Calculated properties

crystal & space group & theory & result & experiment \\
\hline
TlGdCu$_2$F$_8$ & I422 & r2SCAN & in-plane (ab) electron effective mass 10 mₑ; effective mass of electrons along the crystallographic c axis 4.3 mₑ & - \\
K$_6$SrO$_4$ & P6$_3$mc & r2SCAN & in-plane (ab) electron effective mass 0.57 mₑ; effective mass of electrons along the crystallographic c axis 0.51 mₑ & - \\
C$_9$H$_{10}$N$_2$S & P$\bar{1}$ & r2SCAN+rVV10 & electron effective mass at 3° from [011] 1.3 mₑ; effective mass of conduction electrons along a direction inclined 16° to the reciprocal lattice vector a* 2.9 mₑ; electron effective mass at 21° from [01$\bar{1}$] 11 mₑ & - \\
BaGaAs & Cm & r2SCAN+rVV10 & m$_e$* along b 0.35 mₑ; effective mass of conduction electrons along a direction inclined 2° to the reciprocal lattice vector a* 0.70 mₑ; effective electron mass at 2° to the c direction 1.6 mₑ & - \\
NiBrCl$_2$ & P$\bar{1}$ & r2SCAN+U+rVV10 & m$_e$* at 5° from b 0.35 mₑ; m$_e$* at 5° from a 4.8 mₑ; effective electron mass along c* 29 mₑ & - \\
Ag$_2$CdSiTeS$_3$ & Cm & r2SCAN & m$_e$* at 20° from a 0.19 mₑ; m$_e$* along b 0.20 mₑ; electron effective mass along a direction 20° from the reciprocal axis c* 0.22 mₑ & - \\
Ac$_2$MnFeO$_6$ & Cmmm & r2SCAN+U & effective mass of electrons along the crystallographic c axis 0.64 mₑ; electron effective mass along a 1.9 mₑ; m$_e$* along b 2.3 mₑ & - \\
Cs$_3$K$_2$AuSb$_2$ & R$\bar{3}$m & r2SCAN+rVV10 & in-plane (ab) electron effective mass 0.66 mₑ; effective mass of electrons along the crystallographic c axis 0.46 mₑ & - \\
LiSrSeCl & R$\bar{3}$m & r2SCAN+rVV10 & in-plane (ab) electron effective mass 0.49 mₑ; effective mass of electrons along the crystallographic c axis 0.93 mₑ & - \\
CaBeB$_{14}$ & Imma & r2SCAN & m$_e$* along b 0.31 mₑ; effective mass of electrons along the crystallographic c axis 0.35 mₑ; electron effective mass along a 0.48 mₑ & - \\
strontium magnesium fluoride & I4$_1$/a & r2SCAN & in-plane (ab) electron effective mass 0.54 mₑ; effective mass of electrons along the crystallographic c axis 0.55 mₑ & - \\
Cu$_2$HgSiSe$_4$ & Pmn2$_1$ & r2SCAN & effective mass of electrons along the crystallographic c axis 0.087 mₑ; electron effective mass along a 0.087 mₑ; m$_e$* along b 0.11 mₑ & - \\
MgV$_8$(PO$_4$)$_{12}$ & P1 & r2SCAN+U & electron effective mass at 16° from [011] 14 mₑ; effective mass of conduction electrons along a direction inclined 29° to the reciprocal lattice vector a* 28 mₑ; electron effective mass at 11° from [1$\bar{1}$1] 47 mₑ & - \\
ZnAl2Te2Se2 & C2 & r2SCAN+rVV10 & m$_e$* at 2° from a 0.18 mₑ; m$_e$* along b 0.30 mₑ; electron effective mass along a direction 2° from the reciprocal axis c* 0.35 mₑ & - \\
zinc diarsenide & P4$_3$2$_1$2 & r2SCAN & in-plane (ab) electron effective mass 0.52 mₑ; effective mass of electrons along the crystallographic c axis 1.4 mₑ & ZnAs2 (monoclinic, P21/c): electron mass = 0.35 m_e \\
Ca$_3$Cu$_2$Br$_8$ & C2/m & r2SCAN+rVV10 & m$_e$* along b 0.38 mₑ; effective mass of electrons in the [10$\bar{1}$] direction 0.67 mₑ; electron effective mass along a direction 23° from the reciprocal axis c* 0.79 mₑ & - \\